1. Be1 F4 H2 in I4̄2d: GGA-PBE total magnetic moment per atom 0.00 μ_B/atom
2. F6 Fe2 Pb1 in C2/c: r²SCAN+U total magnetic moment per atom 0.89 μ_B/atom
3. As2 Bi2 S5 Te1 in P1̄: r²SCAN+D4 total magnetic moment per atom 0.00 μ_B/atom
4. Ba2 O6 Sr1 W1 in Fm3̄m: PBE0 total magnetic moment per atom 0.00 μ_B/atom
5. C1 Re2 W1 in P6̄m2: r²SCAN total magnetic moment per atom 0.00 μ_B/atom
6. Lu1 Mg2 O6 Ru1 in R3: r²SCAN total magnetic moment per atom 0.00 μ_B/atom
7. zinc hydroxyfluoride in R3m: r²SCAN+rVV10 total magnetic moment per atom 0.00 μ_B/atom
8. Li2FeF4 in I4/mmm: r²SCAN+U total magnetic moment per atom 0.00 μ_B/atom